First-principles data

AuWSbO6 in C2/c by r²SCAN+U => shear modulus 32 GPa, Young's modulus 87 GPa
Mg2TaN3 in C2/c by r²SCAN => shear modulus 161 GPa, Young's modulus 384 GPa
B6TeO12 in R-3 by r²SCAN => shear modulus 25 GPa, Young's modulus 55 GPa
ThGeS4 in I41/a by r²SCAN+rVV10 => shear modulus 35 GPa, Young's modulus 92 GPa